Calculated properties

MnNi$_3$Ga$_2$ (P$\bar{3}$m1), (0001) plane strained biaxially by +1.5%, remaining dimensions unchanged
functional: PBEsol
near-Fermi-level density of states (DOS, window half-width ≈ 0.2 eV): 0.608 states/eV per atom
spin polarization P close to the Fermi level: -26.65 %
largest local spin magnetic moment μ$_{spin}$: 3.345 μ_B
E$_{strain}$: 6.899 meV atom⁻¹
average in-plane stress (tensile positive): 5.989 GPa

ScZrRhCu (F$\bar{4}$3m)
functional: TM
cell volume per atom: 17.0 Å³/atom

TaRu$_5$Si$_4$ (P4/mmm), 8 GPa
functional: r2SCAN
a: 2.886 Å
lattice parameter c: 15.17 Å
D$_{calc}$: 10.49 g/cc
mean nearest-neighbour distance: 2.494 Å
shortest bond length from Si to its first coordination sphere: 2.437 Å
distance from Si to its farthest first-shell neighbor: 2.547 Å

Ga$_5$Al$_2$PAs$_6$ (R3m)
functional: PBEsol
isotropic shear modulus μ (Hill approximation): 43.17 GPa
VRH-averaged elastic modulus E: 108.0 GPa
second-order elastic constant C$_{11}$: 137.3 GPa
second-order elastic constant C$_{12}$: 43.37 GPa
second-order elastic constant C$_{13}$: 35.20 GPa